Calculated properties

Calculations on Sc4Se3N (Pm-3m) with DFT-LDA yield a density of states within about 0.4 eV of the Fermi level of 0.442 states/eV per atom.
Measurements on unstrained C (graphite (hexagonal), P63/mmc) find a C12 of 180 GPa (single crystal). Measurements on unstrained C (graphite, P63/mmc) find a C11 of 1060 GPa (298 K, highly ordered pyrolytic graphite, in air), a C13 of 15 GPa (298 K, highly ordered pyrolytic graphite, in air), a C33 of 36.5 GPa (298 K, highly ordered pyrolytic graphite, in air) and a C44 of 4.5 GPa. Calculations on hexagonal graphite (C) (-1% (0001) biaxial strain) with rev-vdW-DF2 yield an elastic constant C11 of 1143 GPa, an elastic constant C12 of 226.1 GPa, an elastic constant C13 of 2.12 GPa, an elastic constant C33 of 44.07 GPa, an elastic constant C44 of -0.93 GPa and an energy relative to the unstrained cell of 7.574 meV/atom.